Simulation summary

hydroxylated alpha-phase Al₂O₃ (0001) with 15.3 × 10¹⁴ bridging OH groups per cm², surface O atom (bonded to H and 2 Al, and to Co of the adsorbate; donating 2 H bonds to O; level with the adsorbate-free surface's top heavy atom) beside the adsorbed product of the step O-H* + CoCp(CO)2 → O-Co(CO)2* + CpH, coverage 0.73 per nm² by r2SCAN ΔSCF on r2SCAN+rVV10 geometries (remark: its lab check passed, but had no case like this; the product may have lower forms) -> O 1s binding energy (referenced to the vacuum level of the adsorbate-free surface, calibrated to one measured line) 536.32 eV, O 1s binding energy shift relative to the substrate peak 2.08 eV, O 1s core-level shift excluding final-state screening, relative to the same line of the substrate 1.76 eV, screening component of the substrate-referenced oxygen 1s binding-energy shift 0.32 eV
α-cristobalite SiO2(101) with 4.9 single silanols per nm², O atom (in C2H6O3P; bonded to C and P; one of 2 alike) of the adsorbed product of the step O-H* + PO(OMe)3 → O-PO(OMe)2* + MeOH, coverage 0.61 per nm² by r2SCAN ΔSCF on r2SCAN+rVV10 geometries (remark: its lab check passed, but had no case like this; the product may have lower forms) -> O 1s binding energy (referenced to the vacuum level of the adsorbate-free surface, calibrated to one measured line) 539.32 eV, O 1s binding energy shift relative to the substrate peak 1.34 eV, O 1s core-level shift excluding final-state screening, relative to the same line of the substrate 1.00 eV, screening component of the substrate-referenced oxygen 1s binding-energy shift 0.34 eV